{"formula": "α-cristobalite SiO2(101) slab bearing 4.9 single silanols (≡Si-OH) per square nanometer of surface", "case": "band of the rock of CH3 bonded to C (the 2nd highest in wavenumber of 3 such; 2 modes per cell) at the reacting site after the step O-H* + Hf(NEtMe)4 → O-Hf(NEtMe)3* + HNEtMe, 1.6 nm² cell", "xc": "r2SCAN+rVV10", "remark": "such values missed their lab check in r2SCAN+rVV10; the product may have lower forms", "harmonic band position averaged over modes with intensities as weights [cm^-1]": 894, "harmonic freq. (deuterated, H → D) [cm^-1]": 731}
{"formula": "β-Si3N4(0001) with NH2 and NH coverages of 6.0 and 6.0 nm⁻²", "case": "band of the symmetric N-H stretch of hydrogen-bonded NH2 bonded to Si (one mode per cell) at the reacting site after the step N-H* + MoCl5 → N-MoCl4* + HCl, 1.5 nm² cell", "xc": "DFT (PBEsol)", "remark": "such values missed their lab check in r2SCAN+rVV10; the product may have lower forms", "ω_harm [cm^-1]": 3314}
{"formula": "H–Ge(100)(2×1) with one Ge–H bond per dimer atom", "case": "band of the rock of CH3 bonded to N (mixed with the antisymmetric deformation of CH3 bonded to N; the highest in wavenumber of 3 such; 3 modes per cell) at the reacting site after the step Ge-H* + Hf(NMe2)4 → Ge-Hf(NMe2)3* + HNMe2, 1.3 nm² cell", "xc": "rev-vdW-DF2", "remark": "the product may have lower forms", "harmonic band position averaged over modes with intensities as weights [cm^-1]": 1245}
{"formula": "gaseous TaO2I", "case": "name: iododioxotantalum", "xc": "ωB97X-D3(BJ)", "mode 1 harmonic frequency (6 modes sorted low to high) [cm^-1]": 121, "mode 2 harmonic frequency (6 modes sorted low to high) [cm^-1]": 146, "mode 3 harmonic frequency (6 modes sorted low to high) [cm^-1]": 220, "mode 4 harmonic frequency (6 modes sorted low to high) [cm^-1]": 346, "mode 5 harmonic frequency (6 modes sorted low to high) [cm^-1]": 969, "mode 6 harmonic frequency (6 modes sorted low to high) [cm^-1]": 1032}
{"formula": "hydroxylated monoclinic HfO2(-111) slab carrying 2.3 bridging and 2.3 terminal OH groups per square nanometer", "case": "band of the O-H stretch of weakly hydrogen-bonded OH bonded to two Hf (one mode per cell) at the reacting site after the step O-H* + HfI4 → O-HfI3* + HI, 1.3 nm² cell", "xc": "rev-vdW-DF2", "remark": "such values missed their lab check in r2SCAN+rVV10; the product may have lower forms", "ω_harm [cm^-1]": 3476}
{"formula": "H-covered Si(001)-2×1", "case": "band of the rock of SiH2 bonded to two Si (the higher in wavenumber of 2 such; one mode per cell) at the reacting site before the step H* + H* → H2(g) (with one atom from each of two neighbouring top atoms that aren't dimerised (SiH-H and SiH-H); each site atom also has an outer H), 2.4 nm² cell", "xc": "DFT (PBEsol)", "remark": "less sure, as it couples to atoms that were held", "ω_harm [cm^-1]": 391}
{"formula": "wurtzite gallium(III) nitride", "case": "H_i–Ge_Ga pair, charge 0, Cs symmetry, local vibrational mode: the highest of 3, mainly a stretch of Ge-H", "xc": "RPBE at r2SCAN's lattice", "harmonic vibrational wavenumber [cm^-1]": 1664}
{"formula": "sapphire (aluminium oxide)", "case": "H_i–C_O pair, charge +3, C1 symmetry, local vibrational mode: the 2nd highest of 4, a bend or wag of H across its bond to C", "xc": "DFT (r2SCAN)", "harmonic vibrational wavenumber [cm^-1]": 1647, "harmonic wavenumber with deuterium substituted for the hydrogen atom of the defect [cm^-1]": 1235, "harmonic LVM frequency (defect carbon as ¹³C instead of ¹²C) [cm^-1]": 1642}
{"formula": "HfZrO4 (HZO)", "sg": "Pc", "case": "H_i–C_O pair, polar orthorhombic phase, Hf and Zr in alternate (001) planes, charge +1, at a 3-fold site of O, C1 symmetry, local vibrational mode: the highest of 4, mainly a stretch of C-H", "xc": "RPBE at r2SCAN's lattice", "remark": "the structure may be metastable in r2SCAN", "harmonic vibrational wavenumber [cm^-1]": 3003}
{"formula": "gaseous GaH2Cl⁻", "case": "doublet, anion of: chlorodihydridogallium", "xc": "ωB97X-D3(BJ)", "mode 1 harmonic frequency (6 modes sorted low to high) [cm^-1]": 293, "mode 2 harmonic frequency (6 modes sorted low to high) [cm^-1]": 506, "mode 3 harmonic frequency (6 modes sorted low to high) [cm^-1]": 600, "mode 4 harmonic frequency (6 modes sorted low to high) [cm^-1]": 714, "mode 5 harmonic frequency (6 modes sorted low to high) [cm^-1]": 1737, "mode 6 harmonic frequency (6 modes sorted low to high) [cm^-1]": 1744}
{"formula": "AlN(10-10) passivated with one OH group on every outermost Al and one H atom on every outermost N", "case": "band of the bend of NH bonded to three Al (10 modes per cell), 0.9 nm² cell", "xc": "DFT (PBEsol)", "harmonic band position averaged over modes with intensities as weights [cm^-1]": 920}
{"formula": "gaseous Ni(O)H⁻", "case": "triplet, anion of: hydridooxonickel", "xc": "ωB97X-D3(BJ)", "mode 1 harmonic frequency (4 modes sorted low to high) [cm^-1]": 312, "mode 2 harmonic frequency (4 modes sorted low to high) [cm^-1]": 313, "mode 3 harmonic frequency (4 modes sorted low to high) [cm^-1]": 872, "mode 4 harmonic frequency (4 modes sorted low to high) [cm^-1]": 1575}
{"formula": "hydroxylated monoclinic ZrO2(-111) (bridging OH density 4.5 nm⁻²)", "case": "band of the bend of OH bonded to two Zr (the lower in wavenumber of 2 such; 3 modes per cell), 1.3 nm² cell", "xc": "rev-vdW-DF2", "remark": "such values missed their lab check in r2SCAN+rVV10", "harmonic band position averaged over modes with intensities as weights [cm^-1]": 700}
{"formula": "gaseous HO2", "case": "name: hydroperoxyl radical", "xc": "ωB97X-D3(BJ)", "mode 1 harmonic frequency (3 modes sorted low to high) [cm^-1]": 1239, "mode 2 harmonic frequency (3 modes sorted low to high) [cm^-1]": 1459, "mode 3 harmonic frequency (3 modes sorted low to high) [cm^-1]": 3655}
{"formula": "gaseous MnCl2⁻", "case": "quintet, anion of: manganese dichloride", "xc": "ωB97X-D3(BJ)", "mode 1 harmonic frequency (4 modes sorted low to high) [cm^-1]": 90, "mode 2 harmonic frequency (4 modes sorted low to high) [cm^-1]": 90, "mode 3 harmonic frequency (4 modes sorted low to high) [cm^-1]": 280, "mode 4 harmonic frequency (4 modes sorted low to high) [cm^-1]": 399}
{"formula": "uncovered (0001) face of ruthenium", "case": "band of the O-H stretch of OH bonded to three Ru (one mode per cell) at the reacting site after the step H2O → OH* + H* (H2O dissociates at a bond to H), 1.0 nm² cell", "xc": "rev-vdW-DF2", "remark": "such values missed their lab check in r2SCAN+rVV10; the product may have lower forms", "ω_harm [cm^-1]": 3612}
{"formula": "gaseous AsCl2⁺", "case": "singlet, cation of: arsenic dichloride", "xc": "ωB97X-D3(BJ)", "mode 1 harmonic frequency (3 modes sorted low to high) [cm^-1]": 196, "mode 2 harmonic frequency (3 modes sorted low to high) [cm^-1]": 510, "mode 3 harmonic frequency (3 modes sorted low to high) [cm^-1]": 520}
{"formula": "zinc-blende aluminum arsenide", "sg": "F-43m", "case": "H_i defect, charge -1, C2v symmetry, local vibrational mode: the highest of 4", "xc": "PBEsol at r2SCAN's lattice", "remark": "the cell may be too small", "ω_harm (64-site cell, 1 k-point) [cm^-1]": 1069}
{"formula": "gaseous BeI2⁺", "case": "doublet, cation of: beryllium diiodide", "xc": "ωB97X-D3(BJ)", "mode 1 harmonic frequency (4 modes sorted low to high) [cm^-1]": 74, "mode 2 harmonic frequency (4 modes sorted low to high) [cm^-1]": 121, "mode 3 harmonic frequency (4 modes sorted low to high) [cm^-1]": 142, "mode 4 harmonic frequency (4 modes sorted low to high) [cm^-1]": 772}
{"formula": "hydroxylated wurtzite ZnO(10-10) surface with 3.0 terminal OH, 3.0 bridging OH and 3.0 adsorbed H2O per nm²", "case": "band of the Zn-O stretch of OH2 bonded to Zn (mixed with the skeletal bend at Zn bonded to four O; 4 modes per cell), 1.3 nm² cell", "xc": "r2SCAN+rVV10", "remark": "such values missed their lab check in r2SCAN+rVV10", "harmonic band position averaged over modes with intensities as weights [cm^-1]": 390, "harmonic freq. (deuterated, H → D) [cm^-1]": 381}
{"formula": "gaseous Ru(O)H", "case": "name: hydridooxoruthenium", "xc": "ωB97X-D3(BJ)", "mode 1 harmonic frequency (3 modes sorted low to high) [cm^-1]": 591, "mode 2 harmonic frequency (3 modes sorted low to high) [cm^-1]": 1001, "mode 3 harmonic frequency (3 modes sorted low to high) [cm^-1]": 2066}
{"formula": "gaseous ClNO⁻", "case": "doublet, in loosely held pieces, anion of: nitrosyl chloride", "xc": "ωB97X-D3(BJ)", "mode 1 harmonic frequency (3 modes sorted low to high) [cm^-1]": 96, "mode 2 harmonic frequency (3 modes sorted low to high) [cm^-1]": 185, "mode 3 harmonic frequency (3 modes sorted low to high) [cm^-1]": 1954}
{"formula": "clean Si0.75Ge0.25(001)-2×1", "case": "band of the scissor of SiH2 bonded to two Si (mixed with the scissor of SiH2 bonded to Si; one mode per cell) at the reacting site after the step Si2H6(g) → Si2H5* + H* (at the two atoms of one dimer (bare Si and bare Si)), 2.4 nm² cell", "xc": "DFT (PBEsol)", "remark": "the product may have lower forms", "ω_harm [cm^-1]": 861}
{"formula": "bixbyite indium sesquioxide", "case": "O_i–Zr_In pair, charge +1, C1 symmetry, local vibrational mode: the 2nd highest of 2, an asymmetric Zr-O-In stretch", "xc": "RPBE at r2SCAN's lattice", "remark": "its lab check passed, but had no case like this; may lie within the host's longitudinal optical band", "harmonic vibrational wavenumber [cm^-1]": 650}